columbite MgNb2O6 | Boltzmann equation in the hybrid HSE06 | share of the lattice thermal conductivity that is tunnelling between modes at 300 K by the Boltzmann equation in HSE06: 11.50 % | ratio of the best direction's lattice thermal conductivity to the worst's at 300 K by the Boltzmann equation in HSE06: 1.68 | lattice thermal conductivity in HSE06 at 300 K in the worst direction: 4.58 W/(m K) | mean width of the phonons, as a share of their frequency, at 300 K by the Boltzmann equation in HSE06: 1.78 % | mean lattice thermal conductivity at 300 K by the Boltzmann equation in HSE06: 5.67 W/(m K)
chalcopyrite MgSnAs2 | Boltzmann equation in the hybrid HSE06 | share of the lattice thermal conductivity that is tunnelling between modes at 300 K by the Boltzmann equation in HSE06: 1.00 % | ratio of the best direction's lattice thermal conductivity to the worst's at 300 K by the Boltzmann equation in HSE06: 1.06 | lattice thermal conductivity in its worst direction at 300 K by the Boltzmann equation in HSE06: 13.66 W/(m K) | mean width of the phonons, as a share of their frequency, at 300 K by the Boltzmann equation in HSE06: 0.70 % | mean lattice thermal conductivity in HSE06 at 300 K: 14.0 W/(m K)
Bi2TiO5 (Cmc21) | Boltzmann equation in the hybrid HSE06 | share of the lattice thermal conductivity that is tunnelling between modes at 300 K by the Boltzmann equation in HSE06: 34.19 % | ratio of the best direction's lattice thermal conductivity to the worst's at 300 K by the Boltzmann equation in HSE06: 1.62 | lattice thermal conductivity in its worst direction at 300 K by the Boltzmann equation in HSE06: 1.16 W/(m K) | mean width of the phonons, as a share of their frequency, at 300 K by the Boltzmann equation in HSE06: 6.02 % | mean lattice thermal conductivity in HSE06 at 300 K: 1.45 W/(m K)
wurtz-stannite Ag2CdGeS4 | Boltzmann equation in the hybrid HSE06 | share of the lattice thermal conductivity that is tunnelling between modes at 300 K by the Boltzmann equation in HSE06: 10.48 % | ratio of the best direction's lattice thermal conductivity to the worst's at 300 K by the Boltzmann equation in HSE06: 1.35 | lattice thermal conductivity in its worst direction at 300 K by the Boltzmann equation in HSE06: 0.95 W/(m K) | mean width of the phonons, as a share of their frequency, at 300 K by the Boltzmann equation in HSE06: 4.38 % | mean lattice thermal conductivity in HSE06 at 300 K: 1.1 W/(m K)